Crystal	Symmetry	Case	Functional	Remark	Result
diffusion of the pair of substitutional Si and a vacancy on Ti sites along the Σ5 (210)[001] symmetric tilt grain boundary in rock-salt TiN	-	-	DFT-PBEsol	not checked against measurements	migration energy along [1-20] 3.42 eV
diffusion of the Al interstitial or interstitialcy along the Σ13 (510)[001] symmetric tilt grain boundary in diamond-cubic Si	-	with charge +1	DFT-r2SCAN	not checked against measurements; no finite-size charge correction	migration energy along [001] 1.42 eV; migration energy along [1-50] 1.30 eV
wurtzite AlN	P63mc	Pd migration by the interstitial mechanism, path: the lowest for long-range travel within one plane, charge 0	DFT-HSE06	not checked against measurements	E_mig 1.13 eV; volume of migration, defined as +∂Em/∂p 3.1 Å3; dE_m/dε for in-plane biaxial strain, (001) plane (ε > 0 in tension) -22 meV/%; lowest (signed) strain coefficient of the migration energy among orientations, under uniaxial tension along [100] -15 meV/%; maximum strain derivative of the migration barrier over orientations, uniaxial stress along [100] (tensile strain positive) -4 meV/%
W	Im-3m	N migration by the interstitial mechanism, path: the lowest for long-range travel	DFT-PBEsol	-	E_mig 0.79 eV
C	No. 227	interstitial bromine (Br_i) diffusion, path: the lowest for long-range travel, charge -1	DFT-r2SCAN	depends on the cell's size	E_mig 5.94 eV
CuAl	No. 12	Al_i, lattice parameter β = 125 deg	RPBE	the same calculation in r2SCAN missed its lab check on diffusion in compounds; its lowest form is Al on Cu's site plus Cu interstitial; the path runs obliquely to this direction	migration barrier along the a axis 1.01 eV; activation energy for diffusion along a (formation + migration), stoichiometric crystal at 300 °C 1.83 eV; activation energy for a-axis migration, measured from the lowest-lying metastable configuration on the path 0.49 eV
zinc-blende GaAs	F-43m	Ge migration by the interstitial mechanism, path: the lowest for long-range travel, charge +2	DFT-HSE06	-	E_mig 1.44 eV
diffusion of the Co vacancy along the coincidence interface of B20 CoSi(001) with TiN(001)	-	matched at 4:9 surface cells, rotated by 0°, TiN strained by -2.4% and -2.4%	DFT-r2SCAN	this method missed its lab check; an idealized interface; the host has moments that may be an artifact; not relaxed in its magnetic state; the interface was relaxed in a higher electronic state	migration energy along [100] 2.29 eV; migration energy along [010] 2.43 eV
Mo adatom on Al-terminated A15 Mo3Al(110)	-	most stable termination, unreconstructed	RPBE	the same calculation in r2SCAN missed its lab check on pure metals' adatoms; uses lower magnetic states in which it wasn't relaxed; this ideal face wouldn't be stable in equilibrium	migration energy along [001] 0.90 eV; Q∥ (E_f + Em) for diffusion parallel to [001], stoichiometric crystal at 300 °C 1.80 eV
Ti5Si3	P63/mcm	interstitial Ti	DFT-r2SCAN	this method missed its lab check on diffusion in compounds; its lowest form is Ti on Si's site plus Si interstitial; a lower path may exist; uses lower magnetic states in which it wasn't relaxed	migration barrier perpendicular to the c axis 2.71 eV; activation energy for diffusion in the basal plane (formation + migration), stoichiometric crystal at 300 °C 5.45 eV; basal-plane migration barrier relative to the lowest metastable state on the path 2.50 eV
diffusion of the Si self-interstitial along the coincidence interface of tetragonal MoSi2(110) with N-terminated WC-type TaN(0001)	-	4:9 lattice match, 0.1° rotation, strains of 2.8% and 2.5% in TaN	DFT-PBEsol	the same calculation in r2SCAN missed its lab check; an idealized interface	migration energy along [-111] 1.18 eV; activation energy for in-plane migration normal to [-111] 1.18 eV; excess migration barrier over bulk for the easiest direction 0.77 eV; migration barrier in the easiest direction minus the bulk's, plus the segregation energy -5.75 eV
alpha-Ge	-	interstitial titanium (Ti_i) diffusion, path: the lowest for long-range travel, charge +1	DFT-HSE06	-	E_mig 1.21 eV
TiB2	No. 191	interstitial tungsten (W_i) diffusion	RPBE on r²SCAN geometries	not checked against measurements	migration barrier within the (001) plane 1.54 eV; upper bound on the barrier to 3D long-range migration, Em 2.21 eV; true interstitial energy above the ground-state configuration on a host lattice site 0.91 eV; interstitial migration energy Em along a path that never takes a substitutional site 0.63 eV
Si adatom on VSi2(10-11) (C40 phase, Si-terminated)	-	lowest-energy displacement pattern found for the top atoms in the termination's own unit cell	DFT-PBEsol	the same calculation in r2SCAN missed its lab check on pure metals' adatoms; a lower path may exist; uses lower magnetic states in which it wasn't relaxed; this form of the face wouldn't be stable in equilibrium	migration energy perpendicular to [010] 0.91 eV
ZrN	Fm-3m	Ni migration by the vacancy mechanism, on Zr's site, paired with a vacancy of Zr	PBEsol on r²SCAN geometries	not checked against measurements; activation energies built on it missed their lab check	migration barrier in all three dimensions 2.71 eV; maximum saddle-point energy of the dopant-moving jumps, with the lowest dopant–vacancy pair as zero 2.71 eV
Mo	Im-3m	Ti migration by the vacancy mechanism, path: the lowest for long-range travel, on Mo's site, paired with a vacancy of Mo	DFT-PBEsol	-	E_mig 1.38 eV